Computed values

We ran r²SCAN+rVV10 with HSE06 band edges on the zirconium monosilicide (010) [Cmcm]/gallium oxide (10-11) [R-3c] contact (remark: this method failed a lab check: a barrier's change between two metals on one substrate) and found that its electron barrier is 0.35 eV and its hole barrier is 4.28 eV.
When the crystalline Mo3Zn/amorphous zirconia interface, with 4.5 interfacial O atoms per nm² is calculated with r2SCAN meta-GGA (remark: a learned potential made the glass), the work function of the parted electrode is 5.381 eV and the unrelaxed work of separation is 2.918 J/m².
We ran r²SCAN+rVV10 on Na(110) on Ti2N(110) (anti-rutile structure) and found that its work of separation is 1.16 J/m², its work of adhesion (at most twice the metal's surface energy) is 0.53 J/m², its contact angle is 0 degrees and its spacing is 2.26 Å.
When ruthenium on an aluminum arsenide (110) substrate is calculated with r2SCAN meta-GGA, the interface energy is 1.39 J/m².
We ran r²SCAN+rVV10 on lanthanum aluminate (10−10) (rhombohedral perovskite type) covered by nickel(001) (remark: this method failed a lab check: a work of adhesion's change between two substrates) and found that its work of separation is 1.46 J/m², its work of adhesion (at most twice the metal's surface energy) is 1.46 J/m² and its contact angle is 120 degrees.
When Al_Ge substitutional impurity at the NiGe(212)∥Ge(001) interface (incorporated dose: 1.55x10^14 at/cm2) is calculated with r2SCAN meta-GGA (remark: the contact is strongly strained; an idealized interface; this method failed its lab check), the energy relative to the main interface site (in place of Ge, in the interior of Ge) is 0.93 eV, the energy relative to the main interface site (in place of Ge, in the seventh atomic layer of Ge) is 0.90 eV, the energy relative to the main interface site (in place of Ge, in the third atomic layer of Ge) is 0.54 eV, the energy relative to the main interface site (in place of Ge, in the first atomic layer of Ge) is 0.38 eV, the energy relative to the main interface site (in place of Ge, in the second atomic layer of NiGe) is 0.00 eV and the energy relative to the main interface site (in place of Ge, in the third atomic layer of NiGe) is 0.12 eV.
When the tantalum(110) [Im-3m]/zinc sulfide (110) [F-43m] contact is calculated with r²SCAN+rVV10 with HSE06 band edges (remark: this method failed a lab check: a barrier's change between two metals on one substrate), the electron barrier is 0.70 eV and the hole barrier is 2.70 eV. Experiment gives Ta on ZnS a Schottky barrier for electrons of 1.1 eV (300 K, n-type, highest reported value).
When dihafnium sulfide (0001) [P63/mmc] on a silver aluminate (10-10) [P63/mmc] substrate is calculated with r²SCAN+rVV10 (remark: this method failed a lab check: work of separation), the work of separation is 3.81 J/m².
When Pd on ZnSe(110) is calculated with r²SCAN with HSE06 band edges (remark: this method failed a lab check: a barrier's change between two contacts on one III–V crystal; this method failed a lab check: a barrier's change between two nitrides or other such compounds on Si or Ge), the electron barrier is 1.07 eV and the hole barrier is 1.22 eV. In the lab, Pd on ZnSe shows a Schottky barrier for electrons of 1.16 eV (300 K).
We ran r²SCAN+rVV10 on P4/mmm FePt(101) on P42/mnm MgSb2O6(001) and found that its shortest distance across is 1.80 Å and its interface dipole is -1.03 eV.
When Sr2SnS4(010) [Ama2] on a barium zinc oxysulfide (010) [Cmcm] substrate is calculated with r²SCAN+rVV10, the work of separation is 0.74 J/m², the shortest distance across is 2.88 Å and the interface dipole is -0.51 eV.
We ran r²SCAN with HSE06 band edges on LuB2 on Ge(001) (remark: this method failed its lab check) and found that its electron barrier is 0.33 eV and its hole barrier is 0.32 eV.
When yttrium orthosilicate (11-1) [C2/c] on a palladium(111) [Fm-3m] substrate is calculated with r²SCAN+rVV10 (remark: an idealized interface; this method failed its lab check), the inverse interface capacitance with frozen ions is 0.8 m²/F and the added equivalent oxide thickness with frozen ions is 0.3 Å.
We ran r²SCAN+rVV10 on alumina(11−20) (corundum structure) covered by gold(111) (remark: this method failed a lab check: a work of adhesion's change between two substrates) and found that its work of separation is 0.67 J/m², its work of adhesion (at most twice the metal's surface energy) is 0.67 J/m² and its contact angle is 117 degrees. Experiment gives Au on Al2O3 a work of adhesion of 0.265 J/m² (liquid metal, sessile drop).
When magnesium fluoride (101) (rutile type) covered by iridium(111) is calculated with r²SCAN+rVV10, the spacing is 2.33 Å.
We ran r²SCAN+rVV10 with HSE06 band edges on P4/nmm LaOF(001) on Fdd2 PtF4(100) and found that its valence offset (film less substrate) is 1.13 eV and its conduction offset (film less substrate) is 4.22 eV.
We ran r²SCAN+rVV10 on iridium oxide (100) [P42/mnm] on a Hf5Ge3(10-10) [P63/mcm] substrate and found that its work of separation is 5.81 J/m², its shortest distance across is 2.03 Å and its contact potential is 2.49 eV.
When NbIr on a silicon(100) substrate is calculated with r²SCAN with HSE06 band edges (remark: this method failed its lab check), the electron barrier is 0.49 eV and the hole barrier is 0.62 eV.
When Pm-3m PrHg(111) on P-6m2 InSe(0001) is calculated with r²SCAN+rVV10, the shortest distance across is 2.84 Å and the interface dipole is -2.78 eV.
When amorphous gallium tantalate in contact with gallium nitride is calculated with r2SCAN meta-GGA (remark: a learned potential made the glass), the insulator density is 5.923 g/cm³ and the insulator's optical permittivity is 3.495.
We ran r²SCAN+rVV10 on niobium(110) [Im-3m] on a lanthanum(0001) [P63/mmc] substrate and found that its work of separation is 2.68 J/m², its shortest distance across is 2.86 Å and its contact potential is 1.35 eV.
When barium titanate (100) [Amm2] covered by copper aluminum oxide (10-10) [P63/mmc] is calculated with r²SCAN+rVV10 with HSE06 band edges, the valence offset (film less substrate) is 1.86 eV and the conduction offset (film less substrate) is 1.85 eV.
We ran r2SCAN meta-GGA on Zr3Rh on amorphous ZrO2 (remark: a learned potential made the glass) and found that its work function of the parted electrode is 3.424 eV and its unrelaxed work of separation is 3.764 J/m².
We ran r²SCAN+rVV10 on dysprosium dihydride (111) [Fm-3m] on a germanium telluride (111) [Fm-3m] substrate (remark: this method failed a lab check: work of separation) and found that its work of separation is 0.95 J/m².